crystal  symmetry  case  theory  remark  solute–vacancy binding energy (positive = attractive) [eV]
titanium  P6₃/mmc  vacancy-mediated migration of nickel, substitutional on the Ti site, paired with V_Ti  DFT (r2SCAN)  not checked against measurements  0.18